First-principles data

Ru growth on Ru(10-15) by thermal ALD with EBBDRu followed by HCOOH, doses: 10 Pa for 2 s then 100 Pa for 10 s, with 5 s purges, PhEt: ethylbenzene; a mean-field microkinetic model on optB88-vdW//rev-vdW-DF2 (worse than guessing on published processes) (remark: this model missed its lab check; every site acts as a step edge in the model; the precursor already loosens a ligand as it lands; the model has no sink for the precursor's carbon, so any that stays limits growth; self-limited growth); net growth per cycle (GPC) of Ru at 200 °C: 1.2 atoms/nm²; net growth per cycle (GPC) of Ru at 300 °C: 5.6 atoms/nm²